## (11-20) AlB2-type B2V surface (space group P6/mmm, no. 191), 6.0 Å film
DFT-PBE results
specific surface energy: 3.18 J m-2

## (100) tetragonal AlO4V surface (space group I-4m2, no. 119), 7.4 Å film
DFT-PBEsol results
specific surface energy: 0.37 J m-2

## TiVO4 (space group Cmmm), (010) surface, 9.9 Å film
SevenNet-0 (machine-learned potential) results
specific surface energy: 0.49 J m-2

## (11-20) trigonal AlGa3N4 surface (space group P3m1, no. 156), 8.0 Å film
WC results
remark: doubtful: it includes the strain energy of another functional's geometry
specific surface energy: 2.03 J m-2

## (11-20) hexagonal close-packed Pt surface, 6.9 Å film
MEAM (force field) results
specific surface energy: 1.92 J m-2
experiment: Pt (Fm-3m): mean surface energy 2.28 J/m² (at the melting point)

## (110) orthorhombic Cs2PdPt2Se4 surface (space group Fmmm, no. 69), 8.6 Å film
DFT-PBEsol results
specific surface energy: 0.83 J m-2

## Ga2Al2GeO8 (space group C2/m), (001) surface, 22.9 Å film
DFT (LDA) results
remark: doubtful: it includes the strain energy of another functional's geometry
specific surface energy: 1.82 J m-2

## (111) L12 Fe3Pt surface (space group Pm-3m, no. 221), 6.4 Å film
DFT-r2SCAN results
remark: doubtful: it includes the strain energy of another functional's geometry
specific surface energy: 1.99 J m-2

## (110) anatase O2Ti surface, 4.0 Å film
PBE+U results
remark: doubtful: it includes the strain energy of another functional's geometry
specific surface energy: 1.57 J m-2
experiment: O2Ti (anatase, I41/amd): mean surface energy 0.74 J/m² (anhydrous surface)

## (001) monoclinic FeMoSi2 surface (space group P21, no. 4), 14.0 Å film
DFT-PBEsol results
specific surface energy: 2.68 J m-2

## (11-20) O3-CoLiO2 surface, 5.6 Å film
DFT-PBEsol results
specific surface energy: 2.28 J m-2

## (110) rock-salt INa surface, 9.0 Å film
PET-OMat-S+D3(BJ) (machine-learned potential) results
specific surface energy: 0.32 J m-2

## (001) r-Al2Ti surface, 12.0 Å film
revPBE results
remark: doubtful: it includes the strain energy of another functional's geometry
specific surface energy: 1.45 J m-2

## (110) zinc-blende ClCu surface, 11.5 Å film
DFT (LDA) results
remark: doubtful: it includes the strain energy of another functional's geometry
specific surface energy: 0.20 J m-2

## (001) monoclinic CoNiSi2 surface (space group P21, no. 4), 4.5 Å film
SevenNet-0 (machine-learned potential) results
specific surface energy: 1.04 J m-2

## (0001) beta-N4Sn3 surface, 3.5 Å film
DFT-PBE results
specific surface energy: 0.79 J m-2

## (110) half-Heusler MgPtSb surface, 11.2 Å film
DFT-PBEsol results
remark: doubtful: it includes the strain energy of another functional's geometry
specific surface energy: 1.10 J m-2

## (11-20) trigonal AlInN2 surface (space group P3m1, no. 156), 8.3 Å film
DFT-PBEsol results
specific surface energy: 1.51 J m-2

## (10-10) wurtzite GaN surface, 8.4 Å film
PET-MAD-S 1.6+D3(BJ) (machine-learned potential) results
specific surface energy: 2.07 J m-2

## (11-20) trigonal GeNi2Pt2Si surface (space group P3m1, no. 156), 7.8 Å film
SevenNet-l3i5 (machine-learned potential) results
specific surface energy: 1.36 J m-2

## (100) tetragonal C2GeSi3 surface (space group I-4m2, no. 119), 8.1 Å film
DFT-PBE results
remark: doubtful: it includes the strain energy of another functional's geometry
specific surface energy: 1.15 J m-2

## (010) orthorhombic BaF4Zn surface (space group Cmc21, no. 36), 14.6 Å film
r²SCAN+D3(BJ)-ATM results
specific surface energy: 0.43 J m-2

## blue gold (AuIn2), (110) surface plane, 9.2 Å film
DFT-PBEsol results
specific surface energy: 0.72 J m-2

## (010) monoclinic Bi4ClO4P surface (space group C2/m, no. 12), 7.8 Å film
DFT-PBE results
specific surface energy: 0.44 J m-2